{"compound": "1T-RhTe2", "space_group": "P-3m1", "method": "r²SCAN+rVV10", "mean absorption cross section per unit volume of a small sphere in water at wavelengths from 700 to 1350 nm [μm² per μm³]": 6.3, "mean absorption cross section per unit volume of a small sphere in water at wavelengths from 400 to 700 nm [μm² per μm³]": 15.1}
{"compound": "orthorhombic CaLuNi", "space_group": "Pmmn", "method": "r²SCAN", "mean absorption cross section per unit volume of a small sphere in water at wavelengths from 700 to 1350 nm [μm² per μm³]": 6.7, "mean absorption cross section per unit volume of a small sphere in water at wavelengths from 400 to 700 nm [μm² per μm³]": 30.6}
{"compound": "orthorhombic LiNiAs", "space_group": "Pnma", "method": "r²SCAN", "mean absorption cross section per unit volume of a small sphere in water at wavelengths from 700 to 1350 nm [μm² per μm³]": 5.5, "mean absorption cross section per unit volume of a small sphere in water at wavelengths from 400 to 700 nm [μm² per μm³]": 28.9}
{"compound": "orthorhombic BaGe", "space_group": "Cmcm", "method": "r²SCAN", "mean absorption cross section per unit volume of a small sphere in water at wavelengths from 700 to 1350 nm [μm² per μm³]": 5.0, "mean absorption cross section per unit volume of a small sphere in water at wavelengths from 400 to 700 nm [μm² per μm³]": 11.3}
{"compound": "CsCl-type RhSi", "method": "r²SCAN", "mean absorption cross section per unit volume of a small sphere in water at wavelengths from 700 to 1350 nm [μm² per μm³]": 6.4, "mean absorption cross section per unit volume of a small sphere in water at wavelengths from 400 to 700 nm [μm² per μm³]": 21.4}
{"compound": "ZrBeP", "space_group": "P4/nmm", "system": "wavelength: 633, thickness: 10", "method": "GGA-PBEsol", "mean absorption cross section per unit volume of a small sphere in water at wavelengths from 700 to 1350 nm [μm² per μm³]": 5.4, "⟨ε_2^inter⟩ (λ = 800–2500 nm)": 26.6}
{"compound": "tetragonal SnSbTe", "space_group": "P4/nmm", "method": "r²SCAN", "mean absorption cross section per unit volume of a small sphere in water at wavelengths from 700 to 1350 nm [μm² per μm³]": 2.4, "mean absorption cross section per unit volume of a small sphere in water at wavelengths from 400 to 700 nm [μm² per μm³]": 8.4}
{"compound": "cubic Pd₂HfIn", "space_group": "Fm3̄m", "method": "r²SCAN", "mean absorption cross section per unit volume of a small sphere in water at wavelengths from 700 to 1350 nm [μm² per μm³]": 6.2, "mean absorption cross section per unit volume of a small sphere in water at wavelengths from 400 to 700 nm [μm² per μm³]": 19.5}
{"compound": "MnP-type PdGe", "system": "wavelength: 633, thickness: 10", "method": "GGA-PBEsol", "mean absorption cross section per unit volume of a small sphere in water at wavelengths from 700 to 1350 nm [μm² per μm³]": 5.5, "⟨ε_2^inter⟩ (λ = 800–2500 nm)": 31.2}
{"compound": "Fe2P-type Pd₂Ge", "method": "r²SCAN", "mean absorption cross section per unit volume of a small sphere in water at wavelengths from 700 to 1350 nm [μm² per μm³]": 5.9, "mean absorption cross section per unit volume of a small sphere in water at wavelengths from 400 to 700 nm [μm² per μm³]": 15.0}
{"compound": "tetragonal LuCd₂Sn", "space_group": "P4/mmm", "method": "r²SCAN+rVV10", "mean absorption cross section per unit volume of a small sphere in water at wavelengths from 700 to 1350 nm [μm² per μm³]": 3.4, "mean absorption cross section per unit volume of a small sphere in water at wavelengths from 400 to 700 nm [μm² per μm³]": 14.7}
{"compound": "trigonal AuSb₇Te", "space_group": "P3m1", "method": "r²SCAN", "mean absorption cross section per unit volume of a small sphere in water at wavelengths from 700 to 1350 nm [μm² per μm³]": 2.3, "mean absorption cross section per unit volume of a small sphere in water at wavelengths from 400 to 700 nm [μm² per μm³]": 9.4}
{"compound": "V2IrB2", "space_group": "P4/mbm", "system": "wavelength: 633, thickness: 10", "method": "GGA-PBEsol", "mean absorption cross section per unit volume of a small sphere in water at wavelengths from 700 to 1350 nm [μm² per μm³]": 4.6, "⟨ε_2^inter⟩ (λ = 800–2500 nm)": 45.8}
{"compound": "cubic NiZn₃", "space_group": "Fm3̄m", "method": "r²SCAN", "mean absorption cross section per unit volume of a small sphere in water at wavelengths from 700 to 1350 nm [μm² per μm³]": 5.9, "mean absorption cross section per unit volume of a small sphere in water at wavelengths from 400 to 700 nm [μm² per μm³]": 15.7}
{"compound": "CuSb2Te2I", "space_group": "P-3m1", "method": "r²SCAN", "mean absorption cross section per unit volume of a small sphere in water at wavelengths from 700 to 1350 nm [μm² per μm³]": 6.8, "mean absorption cross section per unit volume of a small sphere in water at wavelengths from 400 to 700 nm [μm² per μm³]": 10.1}
{"compound": "trigonal SrTiTa₂S₆", "space_group": "P3̄1m", "method": "r²SCAN", "mean absorption cross section per unit volume of a small sphere in water at wavelengths from 700 to 1350 nm [μm² per μm³]": 12.1, "mean absorption cross section per unit volume of a small sphere in water at wavelengths from 400 to 700 nm [μm² per μm³]": 23.0}